Compound, Space group, Case, Method, Result
PbSnSe₂, "P4/mmm, No. 123", -1.6% biaxial strain parallel to (001), DFT-PBEsol, lowest ω_opt(Γ) (< 0 if imaginary) -27.76 cm-1
Rb₂ZnCl₂Br₂, "I4/mmm, No. 139", -, DFT-r2SCAN, lowest ω_opt(Γ) (< 0 if imaginary) 41.49 cm-1; ⟨ε_∞⟩ 2.964; directionally averaged long-wavelength refractive index 1.722; Δn (n_e − n_o) -0.005
TiPdGe, P-62m, -1% uniaxial strain along [11-20], PET-OMat-S (machine-learned potential), lowest ω_opt(Γ) (< 0 if imaginary) 70.08 cm-1
MgTiRuIr, "F4̄3m, No. 216", +2% biaxial strain parallel to (111), PET-MAD-S 1.6 (machine-learned potential), lowest ω_opt(Γ) (< 0 if imaginary) 161.2 cm-1